Calculations on Sc₂Se₃ (P-31c) with r2SCAN yield an electric field gradient Vzz at Se of -4.06 ×10²¹ V/m² and an asymmetry parameter of the electric field gradient at Se of 0.76.